crystal & symmetry & system & method & remark & result \\
\hline
As2CaCu (100) & Pnma & sites: 1 & RPA, on RPBE's structures & - & adsorption energy of OH in the RPA -0.94 eV; adsorption energy of OOH in the RPA 2.12 eV; adsorption energy of OH less that of OOH in the RPA -3.06 eV \\
BiGePt (110) & P2/m & - & RPA, on RPBE's structures & - & adsorption energy of OH in the RPA -0.51 eV; adsorption energy of O in the RPA -0.37 eV; adsorption energy of O less that of OH in the RPA 0.14 eV \\
B2CaRh2 (111) & Fddd & - & RPA, on RPBE's structures & - & adsorption energy of OH in the RPA -1.25 eV; adsorption energy of O in the RPA -1.99 eV; adsorption energy of O less that of OH in the RPA -0.73 eV \\
NiTe & R-3m & (0001) surface & RPA, on RPBE's structures & - & adsorption energy of OH in the RPA 1.23 eV \\
Nb4NiS8 (0001) & P6_3/mmc & sites: 1 & RPA, on RPBE's structures & - & adsorption energy of OH in the RPA -0.20 eV \\
AgAlPd2 (001) & P4/mmm & - & RPA, on RPBE's structures & - & adsorption energy of OH in the RPA 0.45 eV; adsorption energy of O in the RPA 1.28 eV; adsorption energy of O less that of OH in the RPA 0.83 eV \\
Al3La2Pd4 (010) & Cmce & - & RPA, on RPBE's structures & - & adsorption energy of OH in the RPA -2.20 eV \\
In3NbRh4 (001) & I4/mmm & - & RPA, on RPBE's structures & - & adsorption energy of OH in the RPA -0.06 eV; adsorption energy of O in the RPA 0.81 eV; adsorption energy of O less that of OH in the RPA 0.87 eV \\
Ge2HfZr2 (001) & P4/mbm & sites: 1 & RPA, on RPBE's structures & - & adsorption energy of OH in the RPA -2.65 eV \\
Ba2Bi & I4/mmm & (001) surface & RPA, on RPBE's structures & relaxed again to a volume 9% larger than its try's & adsorption energy of OH in the RPA -0.61 eV \\
PPd5Sn (001) & P4/mmm & sites: 1 & RPA, on RPBE's structures & - & adsorption energy of OH in the RPA 0.06 eV \\
Ag2InLa (110) & Fm-3m & - & RPA, on RPBE's structures & - & adsorption energy of OH in the RPA -1.27 eV \\
CuSbTe (110) & C2/m & - & RPA, on RPBE's structures & - & adsorption energy of OH in the RPA 0.14 eV \\
MgTiRh & P4/nmm & (001) surface & RPA, on RPBE's structures & - & adsorption energy of OH in the RPA -1.30 eV; adsorption energy of O in the RPA -1.58 eV; adsorption energy of O less that of OH in the RPA -0.28 eV \\
AlPt4Zn3 (001) & I4/mmm & - & RPA, on RPBE's structures & - & adsorption energy of OH in the RPA -0.69 eV; adsorption energy of O in the RPA 0.81 eV; adsorption energy of O less that of OH in the RPA 1.50 eV \\
LiPd3Si2 (011) & Imm2 & - & RPA, on RPBE's structures & - & adsorption energy of OH in the RPA -1.35 eV; adsorption energy of O in the RPA -0.41 eV; adsorption energy of O less that of OH in the RPA 0.94 eV \\